γ-HMnO₂ (No. 14) / DFT (PBEsol) (remark: not the ground state) / minimum pair distance r_min around Mn sites 1.917 Å